Calculated properties

Formula & Case & Functional & Remark & Result \\
\hline
SiO₂ glass & one Ar atom, at one cell's bottleneck, in a ring of 9 Si and 9 O atoms, centred 2.57 Å from the nearest atom of the undisturbed glass, closest contact Ar to O 2.78 Å, at the transition state & r2SCAN+rVV10 & a learned potential made the glass & harmonic wavenumber of the guest with the glass held still (highest mode) 180 cm-1; harmonic wavenumber of the guest with the glass held still (2nd highest mode) 70 cm-1 \\
tetragonal (P42/nmc) Hf0.5Zr0.5O2 with Zn on 9.38% of the cation sites and compensating vacancies on 4.69% of the O sites & stress-free, one quasi-random Zr15Hf14Zn3O61 cell & PBEsol & the same calculation in r2SCAN+rVV10 missed its lab check; the tetragonal cell is distorted, and is tetragonal only on average & mean static permittivity (at fixed strain) 27.1; lowest principal static permittivity (at fixed strain) 24.6; middle principal static permittivity (at fixed strain) 27.2; highest principal static permittivity (at fixed strain) 29.4 \\
3C-CSi & Re at the C position (Re_C) & DD-RSH-CAM & - & zero phonon line (electron capture at charge +2) 1.59 eV; relaxation energy (electron capture at charge +2) 0.30 eV; mean phonon energy (electron capture at charge +2) 75 meV; lower bound on the Huang Rhys factor (electron capture at charge +2) 4.1; classical barrier to nonradiative capture (electron capture at charge +2) 1.38 eV; emission peak if radiative (electron capture at charge +2) 1.29 eV \\
silicon (001) (clean, 2x1 reconstruction) & band of the twist of SiH2 bonded to C and Si (one mode per cell) at the reacting site after the step Si2H6(g) → Si2H5* + H* (at the two atoms of one dimer (bare Si and bare C)), 2.4 nm² cell & r2SCAN+rVV10 & the product may have lower forms & harmonic wavenumber 772 cm-1 \\